## bare tetragonal SrTiO3(001), SrO-ended, etch step SF4(g) → F (on 2 Sr) + F (on 3 Sr and 1 Ti) + SF2 (on 2 O and 2 Sr), with the surface's Ti-O, Sr-O and Sr-O parted (SF4 breaking its S-F bond), 1.21 nm² cell
r2SCAN+rVV10 results
remark: the saddle covers only a later part of the step
interatomic F-S distance in the activated complex (bond cleaved by the reaction): 2.04 Å
lower bound on the magnitude of the transition-state imaginary frequency: 139 cm-1

## indium zinc oxide (amorphous, 1 In per 2 Zn), Zn atom (bonded to 4 O; 3.86 Å from the defect) at interstitial H (charge -1; as H on metal; nearest metals Zn at 1.6 Å, In at 2.2 Å, Zn at 2.4 Å, Zn at 3.1 Å and In at 3.3 Å)
r2SCAN results
remark: such values missed their lab check; a learned potential made the glass; usually not the lowest form at this charge
⁶⁷Zn quadrupole coupling C_Q (eQV_zz/h): -28.9 MHz
EFG asymmetry parameter η: 0.52

## SiO2/Ge(001), Ge atom (bonded to 1 P at 2.40 Å and 3 Ge at 2.45 to 2.48 Å; bonded to the added P; 2.0 Å into the Ge from the interface) at a Ge dangling bond (backed by two Ge and one O) with P in place of the Ge (charge 0; 0.6 Å into the Ge from the interface) in a stack
PBEsol ΔSCF on HSE06 geometries results
remark: atoms' shifts narrowly missed their lab check; one small model of the interface
Ge 2p binding energy shift with respect to the same atom without the defect: 0.08 eV
Ge 2p ΔBE, initial-state part (with defect minus without, same atom): 0.08 eV
ΔE_B^final(Ge 2p), screening term only, vs. the same atom without the defect: 0.00 eV

## initially unpassivated copper (100) surface with fluorine adsorbed to an areal density of 23.7 atoms/nm², removal of one surface atom as CuF2(g), periodic surface cell, 1.01 nm² in area
rev-vdW-DF2//r2SCAN+rVV10 results
remark: not checked against measurements; a rebuilt layer, which a real surface needn't reach; an upper bound
removal energy of the most easily removed site found, with surface species providing any ligands: 2.56 eV

## amorphous InGaZnO_x (In/Ga/Zn molar ratio 2/1/2), O atom (bonded to 2 In and 1 Zn; 3.06 Å from the defect) at interstitial H (charge +1; as a hydroxyl; nearest metals Zn at 2.4 Å, In at 2.7 Å, In at 2.7 Å, In at 2.8 Å and Zn at 2.9 Å)
HSE06 on r2SCAN geometries results
remark: such values missed their lab check; a learned potential made the glass
nuclear quadrupole coupling constant C_Q of ¹⁷O: 3.83 MHz

## AlN in the flat-layer P6_3/mmc-type hexagonal structure (planarity imposed), 25% of cation sites occupied by Dy, stress-free, Al36Dy12N48 SQS supercell, one configuration
r2SCAN results
remark: not checked against measurements
lattice parameter a: 3.458 Å
c lattice parameter: 4.503 Å

## gas-phase abstraction Ru(MeCp)2 + CH3 → Ru(cyclo[C(CH2)CHCHCHCH])(MeCp) + CH4
ωB97X-D3(BJ) results
Hirshfeld atomic charge of ruthenium in product 1: 0.30 e
C-H bond length in the second product (bond formed by the reaction): 1.10 Å
Mayer bond order of the new C-H bond in the second product: 1.00
charge on the carbon centre in the second product by Hirshfeld partitioning: -0.17 e

## β-Si3N4(0001) surface terminated with 6.0 F and 6.0 NH per nm², ligand transfer F* + In(CH3)3 → CH3* + InF(CH3)2, which hands CH3 to a top Si atom (originally bonded to 3 N and 1 F), periodic surface cell, 1.50 nm² in area
HSE06-D3(BJ)//r2SCAN+rVV10 results
remark: r2SCAN+rVV10 missed its lab check on barriers; a higher saddle may lie on the way
E(TS) − E(adsorbed state): 1.87 eV
apparent activation barrier relative to the separated reactants: 1.23 eV
reverse reaction barrier with the products still adsorbed: 1.66 eV
overall activation barrier including product desorption (maximum energy increase from any state to a subsequent one): 1.87 eV

## h-BN, interstitial arsenic (As(i))
r2SCAN+rVV10 results
d_min(As–B), q = -3: 2.07 Å

## Ru(dmbd)(CO)3(ads) → Ru(CO)3(ads) + dmbd(ads) on Ru(10-15) bearing 5.9 CO per square nanometre, 1.69 nm² cell, dmbd: 2,3-dimethylbutadiene
RPBE//rev-vdW-DF2 results
remark: the clean surface was searched harder than the layer; no saddle was found on the path
change in peak energy of the proposed reaction pathway from the clean surface, both referenced to the gas phase: 1.79 eV

## w-AlN, carbon-carbon pair (C(N)–C(N)), charge +3, spin 1/2, about Cs symmetry, nucleus: C with 1 C at 1.34 Å and 2 Al at 2.05 to 2.24 Å, part of the defect and with the most spin
PBEsol on HSE06 geometries results
A_iso(¹³C): 16.9 MHz
b(¹³C) (where A∥ = a + 2b): 27.6 MHz
net spin within the atom's Voronoi cell: 0.306 electrons

## bare Au(111), ordered monolayer of the carboxylic acid C3H6O2 (R-COOH → RCOO* + ½ H2, R = ethyl), 5.49 molecules per nm², 2 per cell
rev-vdW-DF2 results
remark: not checked against measurements; without the herringbone reconstruction
ΔE_rxn per molecule (vs uncoated surface + gas, negative if favourable): 0.08 eV
reaction energy per unit area relative to the uncoated surface and gas-phase molecules (negative = favorable): 0.5 eV/nm²
bare-surface work function Φ_0: 5.48 eV

## HfZrO4 (Pc), carbon-tungsten pair (C(O)–W(Hf)), polar orthorhombic phase, Hf and Zr in alternate (001) planes, charge -1, spin 1/2, on the O site with 1 Hf and 2 Zr at a mean 2.11 Å, about C1 symmetry, nucleus: Zr with 6 O at 2.10 to 2.28 Å and 1 C at 2.15 Å, 3.53 Å from the atom with the most spin
DD-PBE0 on HSE06 geometries results
remark: hardly checked against measurements for such a metal; the isotropic part lacks core polarization
⁹¹Zr anisotropic hyperfine coupling constant b (A∥ = a + 2b): 0.90 MHz

## Ta (Im-3m), O in an interstitial site at the coherent twin boundary with (112) twin plane, after shear displacement parallel to the boundary plane, starting from the ideal structure
PBEsol on r2SCAN geometries results
remark: not checked against measurements; may be too low, as whole planes slid; may not be converged with the cell's size
segregation energy for the most stable site in the planar fault, with negative values meaning binding: -0.416 eV

## zinc-blende GaP (F-43m), S migration by the interstitial mechanism, path: the lowest for long-range travel, charge 0
r2SCAN results
remark: not checked against measurements
lowest principal component of the activation elastic dipole tensor, transition state minus the orientation average of the ground state (positive if the crystal expands): -6.1 eV
second-largest eigenvalue of the migration dipole tensor P_sad − ⟨P_gs⟩, ground state averaged over its orientations, positive sign for dilation: 4.5 eV
maximum eigenvalue of the elastic dipole difference P_saddle − ⟨P_gs⟩, with ⟨ ⟩ the average over orientations (positive = expansive): 5.7 eV

## Ge(100)-p(2×2) + 1.6 I/nm², adsorbed on the bare buckled-dimer surface, periodic surface cell, 1.28 nm² in area
r2SCAN+rVV10 results
remark: this method missed its lab check on level shifts
change in the vacuum level from the unmodified surface, with potentials aligned deep in the slab: 0.37 eV

## V_Ga near the interface of Al2SiO5 with the (0001) face of GaN, 1.5 Å into the GaN from interface 2 (N-face (000-1) GaN against Al2SiO5), site bonded to 4 N
r2SCAN results
remark: one site in one model; the defect moves or rebonds away from this site; the same calculation in HSE06 missed its lab check
effective U for charge state +1: 0.21 eV
effective U for charge state 0: -0.48 eV

## zinc blende Zn0.67Mg0.33O doped with Si on 2.08% of cation sites, charge-compensated by cation vacancies on 2.08% of cation sites, stress-free, Zn30Mg16SiO48 SQS supercell, one configuration
HSE06 on r2SCAN+rVV10 geometries results
remark: not checked against measurements
highest occupied level relative to that of the wurtzite phase, aligned at the anions: -0.18 eV
lowest unoccupied level relative to that of the wurtzite phase, aligned at the anions: -0.16 eV

## amorphous SiO2 surface carrying 4.1 × 10¹⁴ OH/cm², band of the Mo-O stretch of O bonded to Mo (one mode per cell) at the reacting site before the step O-H* + O-MoOCl3* → (O)2MoOCl2* + HCl (earlier: MoOCl4 binds at O-H and loses Cl as HCl), computational cell 1.5 nm² in area
r2SCAN+rVV10 results
remark: such values missed their lab check in r2SCAN+rVV10; one small patch, and a learned potential made the glass
ω_harm: 1054 cm-1
harmonic wavenumber after deuteration (H → D): 1053 cm-1

## NH3(ads) → NH2(ads) + H(ads) on MeCp-covered Rh(111) (1.9 MeCp/nm²), slab area 1.57 × 10⁻¹⁴ cm² per cell
rev-vdW-DF2 results
length of the breaking N-H bond in the transition state: 1.65 Å
magnitude of the TS imaginary frequency with the slab atoms held fixed: 909 cm-1
net charge on the adsorbate at the saddle point (Bader partitioning): -0.22 e
ZPE correction to E_a,fwd: -0.27 eV

## reaction Al(Me-amd)Cl* → Al(Me-amd)* + Cl* on Al/Cu-terminated θ-CuAl2(101), Me-amd: N,N'-dimethylacetamidinate
harmonic transition-state theory on RPBE//rev-vdW-DF2 results
log10 k_f(200 °C) in s⁻¹: 11.3
log10 k_f(300 °C) in s⁻¹: 11.5
log10 k_f(400 °C) in s⁻¹: 11.7
log10 k_b (s⁻¹ per site, unit coverages) at 300 °C: 13.1

## one Mn adatom at the A step of Os(0001), the step with a square microfacet
PBEsol results
remark: the same calculation in r2SCAN+rVV10 missed its lab check on barriers
hopping activation energy on the upper side of the step, on the terrace: 0.239 eV
diffusion barrier for hopping along the lower step edge: 0.754 eV
activation energy for hopping down over the step edge, starting at the upper edge: 0.406 eV
ES barrier for descent by hopping, E_saddle(step) − E_saddle(terrace): 0.256 eV

## HfSiO4 (I41/amd), titanium-vacancy pair (Ti(Hf)–Va(Hf)), energetically preferred configuration in each charge state
r2SCAN results
remark: not checked against measurements
minimum eigenvalue of the elastic dipole tensor P(q = -2), electron chemical potential at the VBM (positive for a defect that expands the host): -7.7 eV
intermediate principal value of the force dipole tensor (elastic dipole, positive for dilation of the crystal) in the -2 charge state, E_F at the valence band top: 4.3 eV
highest principal component of the elastic dipole tensor, P_max (charge state -2, Fermi level at the valence band maximum, positive for expansion of the host): 6.8 eV

## baddeleyite-type HfO2, palladium substituting for hafnium (Pd(Hf)), charge +1, spin 1/2, about C1 symmetry, nucleus: Hf with 7 O at 2.04 to 2.26 Å, 4.73 Å from the atom with the most spin
HSE06 results
remark: hardly checked against measurements for such a metal; the isotropic part lacks core polarization
A_iso(¹⁷⁷Hf): 0.34 MHz
¹⁷⁷Hf anisotropic hyperfine parameter b (A∥ = a + 2b): 0.56 MHz

## Si2N2O (Cmc21), chromium substituting for silicon (Cr(Si)), q = +1, S = 1/2, approximately C1 symmetry
r2SCAN on HSE06 geometries results
integrated spin density summed over all Cr sites: 1.06 electrons
integrated spin density summed over all N sites: -0.11 electrons
integrated spin density summed over all O sites: 0.01 electrons
integrated spin density summed over all Si sites: 0.04 electrons

## gas-phase dissociative ionization e⁻ + MgCp(NCO) → MgCp + NCO⁺ + 2 e⁻
CCSD(T)//ωB97X-D3(BJ) results
remark: not checked against measurements
0 K thermochemical threshold energy: 16.61 eV

## corundum (Al2O3), carbon-lanthanum pair (C(O)–La(Al)), charge +1, spin 1/2, about C1 symmetry, nucleus: La with 9 O at 2.16 to 2.99 Å and 1 C at 2.38 Å, part of the defect, 2.38 Å from the atom with the most spin
r2SCAN on HSE06 geometries results
remark: this charge is never the stable one; the isotropic part lacks core polarization
¹³⁹La isotropic hyperfine coupling constant: -25.9 MHz
lanthanum-139 axial hyperfine parameter b (with A∥ = a + 2b): 16.5 MHz

## amorphous InGaZnO_x (In/Ga/Zn molar ratio 2/3/1), O atom (bonded to 2 Ga and 1 Zn; 3.21 Å from the defect) at an O vacancy holding two H (charge +2; as one H on metal and a hydroxyl; the missing O was bonded to 1 In, 2 Ga and 1 Zn; nearest metals Ga at 1.8 Å, Ga at 2.3 Å, In at 2.4 Å, Zn at 2.8 Å and Ga at 3.4 Å)
LAK on r2SCAN geometries results
remark: such values missed their lab check; a learned potential made the glass
nuclear quadrupole coupling constant C_Q of ¹⁷O: 5.30 MHz

## hydroxyl-covered monoclinic ZrO2(-111) with a bridging OH density of 4.5 × 10¹⁴ cm⁻², surface Zr atom (bonded to 6 O, and to Cl of the adsorbate; 1.5 Å below the adsorbate-free surface's top heavy atom; one of 2 alike) beside reacted PCl3 (split into ClP (on O) and 2 × Cl (on Zr)), 0.75 nm⁻² coverage
r2SCAN ΔSCF on r2SCAN+rVV10 geometries results
remark: its lab check passed, but had no case like this; other products may be lower; less sure for a transition metal in a compound
Zr 3d5/2 relative binding energy (substrate line set to zero): 0.16 eV
Zr 3d5/2 initial-state shift vs. the substrate line: 0.13 eV
final-state term of ΔE_B(Zr 3d5/2) relative to the substrate peak: 0.03 eV

## IrO2 (P42/mnm), Si migration by the vacancy mechanism, on Ir's site, paired with a vacancy of Ir
HSE06 on r2SCAN geometries results
remark: not checked against measurements; a hybrid on so coarse a k-mesh is unreliable in a metal; activation energies built on it missed their lab check
barrier to long-range 3D migration: 4.77 eV

## 3C-SiC (F-43m), sulfur interstitial migration, path: the lowest for long-range travel, charge 0
r2SCAN results
remark: depends on the cell's size; not checked against measurements
migration energy E_m at ΔV/V_0 = -1.5% (hydrostatic): 1.315 eV
migration energy E_m at ΔV/V_0 = +1.5% (hydrostatic): 1.284 eV
migration energy at -2% biaxial strain in the (001) plane for the most favorable orientation: 1.273 eV
migration energy at +2% biaxial strain in the (001) plane for the most favorable orientation: 1.242 eV
E_m under [110] uniaxial stress at -1% strain (most favourable orientation): 1.306 eV
E_m under [110] uniaxial stress at +1% strain (most favourable orientation): 1.379 eV

## metathesis reaction GeCl4 + Ga(CH3)3 → GeCl3CH3 + Ga(CH3)2Cl in the gas phase
transition-state theory with Eckart tunneling on PW6B95-D3(BJ)//ωB97X-D3(BJ) results
remark: not checked against measurements
log10 of the bimolecular rate constant in cm³/(molecule·s) at 100 °C (high-pressure limit): -25.6
log10 of the bimolecular rate constant in cm³/(molecule·s) at 200 °C (high-pressure limit): -23.4
log10 of the bimolecular rate constant in cm³/(molecule·s) at 300 °C (high-pressure limit): -21.9
log10 of the bimolecular rate constant in cm³/(molecule·s) at 400 °C (high-pressure limit): -20.8